Simulation summary

Within r2SCAN+rVV10, (ethylcyclopentadienyl)(pyrrolyl)ruthenium adsorbed on a full inhibitor layer of bis(dimethylamino)dimethylsilane (bound by SiMe2(NMe2)2 → SiC4H12N* + C2H6N*; 1.1 per nm²) on bare (100) face of TiN (1.78 nm² cell) (remark: not checked against measurements; its electronic state is in doubt) is found to have a molecular adsorption energy (negative if bound) of -0.71 eV.
The reaction Hf(NMe2)4 → HfC8H24N4(H)* (in which the surface's O-H bond parts, with what it took from the surface in brackets; Hf(NMe2)4 = tetrakis(dimethylamido)hafnium) at a full inhibitor layer of butyltrihydroxysilane (bound by Si(nBu)(OH)3 + OH* → SiC4H11O3* + H2O; 4.2 per nm²), less one molecule per cell, on non-crystalline HfO2 with 6.7 surface OH groups per square nanometer (1.19 nm² cell) was studied in ωB97M-V//r2SCAN+rVV10 (remark: not checked against measurements; from a constrained structure, not a true saddle; one patch of a glass that a learned potential made; the reference layer relaxed to a lower form), where its transition-state energy (relative to the separated reactants) equals -0.92 eV and its activation barrier (from the adsorbed state) equals 0.13 eV.
Within r2SCAN+rVV10, an inhibitor layer of aniline (bound by aniline → C6H6N* + ½ H2) on Ru (10-10), bare (0.92 nm² cell) (remark: this method missed its lab check on layers' densities and losses; this form may be reached only by further steps) is found to have a reaction energy per added molecule (from 0 to 1.1 per nm²) of -3.13 eV.
Within transition-state theory on optB88-vdW//r2SCAN+rVV10, the reaction [C2H3O2]* + MoO2(acac)2 → acac* + [C2H3O2]MoO2(acac)* (MoO2(acac)2 = bis(acetylacetonato)dioxomolybdenum) at a full inhibitor layer of acetic acid (bound by AcOH → C2H3O2* + ½ H2; 7.4 per nm²), less one molecule per cell, on W (110), bare (1.48 nm² cell, gas at 10 Pa) (remark: not checked against measurements; from a constrained structure, not a true saddle; its electronic state is in doubt; with estimated vibrations) is found to have a log10 of the rate constant of the reaction from the adsorbed state in s⁻¹ (250 °C) of -51.8.
Within ωB97M-V//r2SCAN+rVV10, the reaction [C6H5O3P]H* + HfCl4 → [C6H5O3P]HfCl3* + HCl at a full inhibitor layer of phenylphosphonic acid (bound by PhPO3H2 + OH* → PC6H6O3* + H2O; 3.4 per nm²), less one molecule per cell, on non-crystalline SiO2 with 4.1 surface OH groups per square nanometer (1.45 nm² cell) (remark: not checked against measurements; one patch of a glass that a learned potential made; the slab has a lower form) is found to have a reaction energy (from the separated reactants to the separated products) of -1.42 eV.
The reaction [C8H17O3P]H* + MoO2Cl2 → [C8H17O3P]MoO2Cl* + HCl at a full inhibitor layer of octylphosphonic acid (bound by OctPO3H2 → OctPO3H2*; 4.5 per nm²) on non-crystalline Al2O3 with 7.2 surface OH groups per square nanometer (1.11 nm² cell) was studied in rev-vdW-DF2//r2SCAN+rVV10 (remark: not checked against measurements; a chelated product may be lower; one patch of a glass that a learned potential made; the reference layer relaxed to a lower form; the slab has a lower form), where its reaction energy (from the separated reactants to the separated products) equals 1.38 eV.
The reaction [C3H2N2]H* + HfCl4 → [C3H2N2]HfCl3* + HCl at a full inhibitor layer of imidazole (bound by imidazole → C3H3N2* + ½ H2; 6.1 per nm²) on Cu (111), bare (1.48 nm² cell) was studied in optB88-vdW//r2SCAN+rVV10 (remark: not checked against measurements), where its transition-state energy (relative to the separated reactants) equals 1.67 eV, its activation barrier (from the adsorbed state) equals 2.24 eV and its reaction energy (from the separated reactants to the separated products) equals 1.63 eV.
Within r2SCAN+rVV10, the reaction C2H5S* → C2H5* + S* at a full inhibitor layer of diethyl disulfide (bound by Et2S2 → 2 C2H5S*; 2.6 per nm²) on Mo (110), bare (1.54 nm² cell) (remark: this method missed its lab check on layers' densities and losses; the products may lie far above their lowest places) is found to have a reaction energy (to the adsorbed products) of -0.72 eV.
Within transition-state theory on rev-vdW-DF2//r2SCAN+rVV10, H2 adsorbed on amorphous Si3N4 with 4.3 NH2 and 4.3 NH per nm², carrying the product of N-H* + MoO2(acac)2 → N-MoO2(acac)* + Hacac (2.33 nm² cell, gas at 10 Pa) (remark: not checked against measurements; one patch of a glass that a learned potential made; the precursor's own reaction is doubtful; the reference surface relaxed to a lower form; the slab has a lower form) is found to have a log10 of the equilibrium fractional coverage by the intact molecule, ignoring reactions (250 °C) of -7.5.